First-principles data

formula; space group; case; method; remark; result
amorphous InGaZnO4; -; "19 O atoms (those within 4 Å of the defect) at an O vacancy holding one H (charge -1; as H on metal; the missing O was bonded to 2 In, 1 Ga and 1 Zn; nearest metals In at 1.6 Å, In at 2.0 Å, Zn at 2.2 Å, Ga at 3.3 Å and Ga at 3.4 Å)"; r2SCAN; "not checked against measurements; a learned potential made the glass; metals trap two of the electrons, and in HSE06 such forms are almost never as stable as charge +1; without the cell's charged background, about 0.2 eV higher per unit of positive charge"; mean initial-state ΔEB(O 1s) relative to the same atoms with no defect 0.01 eV
fluorinated monoclinic HfO2(-111) with a surface F density of 18.3 × 10¹⁴ cm⁻²; -; "Hf atom (in HfI3; bonded to 3 I, and to 3 F of the surface) of reacted HfI4 (split into HfI3 (on F) and I (on Hf)), at a coverage of 0.76/nm²"; r2SCAN on r2SCAN+rVV10 geometries; "the surface is metastable, as it has a lower form; other products may be lower"; "Bader effective charge of hafnium in the ground state 2.25 e; atoms-in-molecules (AIM) charge on Hf with the core vacancy present and its charge counted 2.10 e; number of electrons gained by the adsorbate on core-hole formation from Bader analysis, which overestimates the charge transfer 0.20"
monoclinic ZrO2; P21/c; migration of the Ge interstitial, path: the lowest for long-range travel within one plane, charge +4; r2SCAN; not checked against measurements; E_mig 2.61 eV
α-cristobalite SiO2(101) with a surface Si-H density of 4.9 nm⁻²; -; reaction MoOCl4 → MoOCl4* (with its Mo=O added across a bond of the surface's Si, which opens), 1.63 nm² supercell, gas pressure 10 Pa; transition-state theory on r2SCAN+rVV10; "this method missed its lab check on sticking probabilities; the product can fall back, so it assumes a further step that takes 1 s; with estimated vibrations"; "log10 of the site-normalised net rate (s⁻¹) at 150 °C, parallel reactions not considered -20.2; log10 of the site-normalised net rate (s⁻¹) at 250 °C, parallel reactions not considered -19.0; log10 of the site-normalised net rate (s⁻¹) at 350 °C, parallel reactions not considered -18.1; log10 of the site-normalised net rate (s⁻¹) at 450 °C, parallel reactions not considered -17.5"
wurtzite Al0.75Sc0.25N with Ca on 18.8% of the cation sites and compensating vacancies on 6.25% of the N sites; -; stress-free, one quasi-random Al27Sc12Ca9N45 cell; r2SCAN+rVV10; -; "mean BEC of N perpendicular to c -2.75 e; mean c-axis Born effective charge of N -3.09 e"
Mo(110) at a terrace loading of 0.9 Br/nm²; -; etch step *MoBr + *Br → MoBr2(g) (the Mo is an adatom, and takes Br from the terrace), cell area 1.12 nm²; rev-vdW-DF2//r2SCAN+rVV10; "not checked against measurements; the initial surface has a lower form; the open-shell product is less sure"; ΔE_rxn including desorption of the products 6.21 eV
monoclinic (P21/c) HfO2 with Gd on 6.25% and Si on 3.12% of cation sites and compensating vacancies on 1.56% of O sites; -; no applied stress, one SQS realization with cell contents Hf29Gd2SiO63; LDA; not checked against measurements; "minimum pseudocubic lattice parameter 5.072 angstrom; pseudocubic lattice parameter bpc, with apc ≤ bpc ≤ cpc 5.146 angstrom; longest edge of the pseudocubic cell 5.250 angstrom"
amorphous oxide with a metal composition of In:Ga:Zn = 3:2:1; -; "O atom (bonded to 3 In; 3.93 Å from the defect) at an O vacancy holding one H (charge -1; as H on metal; the missing O was bonded to 2 In and 1 Zn; nearest metals In at 2.0 Å, Zn at 2.3 Å, In at 2.5 Å, Ga at 2.8 Å and Ga at 3.4 Å)"; r2SCAN; "such values missed their lab check; a learned potential made the glass; it may ionize in a larger cell; metals trap two of the electrons, and in HSE06 such forms are almost never as stable as charge +1"; "¹⁷O quadrupolar coupling constant C_Q 4.60 MHz; η (EFG) 0.44"
Ga2O3; R-3c; shear displacement of 1/3[01-1-1] across the (01-12) slip plane, d = 1.43 Å between the atomic planes on either side of the cut; r2SCAN; -; slip vector magnitude 5.326 angstrom
AlN(0001), with NH2 on three in four of the top Al atoms and NH3 on the rest; -; tricarbonyl(trimethylenemethane)ruthenium adsorbed, 1.00 nm² cell; HSE06-D3(BJ)//r2SCAN+rVV10; "not checked against measurements; the polar slab has an unscreened field"; molecular ΔE_ads (negative for binding) -0.54 eV
α-Bi2Pt; -; r2SCAN-relaxed structure, a < b < c; r2SCAN+SOC + Boltzmann transport with a constant mean free path; "not checked against measurements; without dispersion, so weakly bound layers or chains may lie too far apart"; "transverse ordinary magnetoresistance Δρ/ρ0 (three-axis mean, B × mean free path = 100 T·nm) 4.3 %; transverse ordinary magnetoresistance Δρ/ρ0 (three-axis mean, B × mean free path = 1000 T·nm) 120 %; relative resistivity change from orbital motion in a longitudinal magnetic field, averaged over three axes at Bℓ = 100 T nm 1.2 %; relative resistivity change from orbital motion in a longitudinal magnetic field, averaged over three axes at Bℓ = 1000 T nm 14 %"
amorphous oxide with a metal composition of In:Ga:Zn = 1:3:6; -; "In atom (neighbours O at 2.03, 2.05, 2.09 and 2.17 Å; nearest metal Zn at 3.01 Å; 3.83 Å from the defect) at an O vacancy (charge +1; the missing O was bonded to 1 In, 1 Ga and 1 Zn; nearest metals In at 2.1 Å, Ga at 2.2 Å, Zn at 2.4 Å, Zn at 3.2 Å and Ga at 3.2 Å)"; r2SCAN; "not checked against measurements; a learned potential made the glass; it may ionize in a larger cell; this method's Ga and In couplings were 30 to 70% too small in two measured radicals; the isotropic part lacks core polarization; this form is never the stable one in HSE06"; "isotropic hyperfine constant A_iso of ¹¹⁵In 202 MHz; ¹¹⁵In hyperfine interaction along the principal axis of weakest coupling 200 MHz; ¹¹⁵In hyperfine interaction along the principal axis of second-strongest coupling 200 MHz; A_max(¹¹⁵In) (hyperfine principal value of largest magnitude) 206 MHz"